crystal  space group  system  theory  result
TiNb2C  Cmmm  (100) surface  r2SCAN+rVV10  surface formation energy 2.5 J m⁻²
Y3RuGe3  C2/m  -  r²SCAN  net magnetic moment μ 0.0 μ_B/atom
K2CuSb  Cmcm  -  r2SCAN+rVV10  heat of formation -0.4 eV per atom
Th2Se3  Pnma  (301) slab  r²SCAN  work function Φ 3.5 eV